DFT results

We ran a learned potential, on a structure that the potential relaxed and DFT didn't on La₃Sb₂Te₃ (Cmcm) and found that its volume by a learned potential, on a structure that it relaxed and DFT didn't is 32.60 Å³ per atom, its formation energy by a learned potential, on a structure that it relaxed and DFT didn't is -1.562 eV per atom and its energy above rivals by a learned potential, on a structure that it relaxed and DFT didn't is 35 meV per atom.
We ran a learned potential, on a structure that the potential relaxed and DFT didn't on KNaSnSi₃As₆ (P2₁) and found that its volume by a learned potential, on a structure that it relaxed and DFT didn't is 24.43 Å³ per atom, its formation energy by a learned potential, on a structure that it relaxed and DFT didn't is -0.129 eV per atom and its energy above rivals by a learned potential, on a structure that it relaxed and DFT didn't is 150 meV per atom.
When Ba₆Ge₃N₄ (Ccce) is calculated with a learned potential, on a structure that the potential relaxed and DFT didn't, the volume by a learned potential, on a structure that it relaxed and DFT didn't is 27.69 Å³ per atom, the formation energy by a learned potential, on a structure that it relaxed and DFT didn't is -0.568 eV per atom and the energy above rivals by a learned potential, on a structure that it relaxed and DFT didn't is 103 meV per atom.
We ran a learned potential, on a structure that the potential relaxed and DFT didn't on intermetallic Re₅Os₂Pt (Amm2) and found that its volume by a learned potential, on a structure that it relaxed and DFT didn't is 14.39 Å³ per atom, its formation energy by a learned potential, on a structure that it relaxed and DFT didn't is -0.124 eV per atom and its energy above rivals by a learned potential, on a structure that it relaxed and DFT didn't is 38 meV per atom.
We ran a learned potential, on a structure that the potential relaxed and DFT didn't on the tantalum rhenium boride TaReB₂ (Amm2) and found that its volume by a learned potential, on a structure that it relaxed and DFT didn't is 10.52 Å³ per atom, its formation energy by a learned potential, on a structure that it relaxed and DFT didn't is -0.480 eV per atom and its energy above rivals by a learned potential, on a structure that it relaxed and DFT didn't is 132 meV per atom.
When Pd6Ga2S9 (F222) is calculated with a learned potential, on a structure that the potential relaxed and DFT didn't, the volume by a learned potential, on a structure that it relaxed and DFT didn't is 19.01 Å³ per atom, the formation energy by a learned potential, on a structure that it relaxed and DFT didn't is -0.528 eV per atom and the energy above rivals by a learned potential, on a structure that it relaxed and DFT didn't is 45 meV per atom.
When BaHg3Te4 (I-42m) is calculated with a learned potential, on a structure that the potential relaxed and DFT didn't, the volume by a learned potential, on a structure that it relaxed and DFT didn't is 32.85 Å³ per atom, the formation energy by a learned potential, on a structure that it relaxed and DFT didn't is -0.566 eV per atom and the energy above rivals by a learned potential, on a structure that it relaxed and DFT didn't is 105 meV per atom.
When Sc₃Ni₂AuSiSb₂ (Imm2) is calculated with a learned potential, on a structure that the potential relaxed and DFT didn't, the volume by a learned potential, on a structure that it relaxed and DFT didn't is 18.76 Å³ per atom, the formation energy by a learned potential, on a structure that it relaxed and DFT didn't is -0.860 eV per atom and the energy above rivals by a learned potential, on a structure that it relaxed and DFT didn't is 62 meV per atom.
We ran a learned potential, on a structure that the potential relaxed and DFT didn't on FeBe₃SiB (R3m) and found that its volume by a learned potential, on a structure that it relaxed and DFT didn't is 8.04 Å³ per atom, its formation energy by a learned potential, on a structure that it relaxed and DFT didn't is -0.075 eV per atom and its energy above rivals by a learned potential, on a structure that it relaxed and DFT didn't is 127 meV per atom.
When the tantalum nickel telluride TaNi₂Te (Pmmn) is calculated with a learned potential, on a structure that the potential relaxed and DFT didn't, the volume by a learned potential, on a structure that it relaxed and DFT didn't is 17.99 Å³ per atom, the formation energy by a learned potential, on a structure that it relaxed and DFT didn't is -0.239 eV per atom and the energy above rivals by a learned potential, on a structure that it relaxed and DFT didn't is 157 meV per atom.
When intermetallic Hf₂Nb₉Tc (Pmm2) is calculated with a learned potential, on a structure that the potential relaxed and DFT didn't, the volume by a learned potential, on a structure that it relaxed and DFT didn't is 18.07 Å³ per atom, the formation energy by a learned potential, on a structure that it relaxed and DFT didn't is -0.058 eV per atom and the energy above rivals by a learned potential, on a structure that it relaxed and DFT didn't is 29 meV per atom.
When the indium tin antimonide InSnSb (Pna2₁) is calculated with a learned potential, on a structure that the potential relaxed and DFT didn't, the volume by a learned potential, on a structure that it relaxed and DFT didn't is 35.15 Å³ per atom, the formation energy by a learned potential, on a structure that it relaxed and DFT didn't is -0.017 eV per atom and the energy above rivals by a learned potential, on a structure that it relaxed and DFT didn't is 111 meV per atom.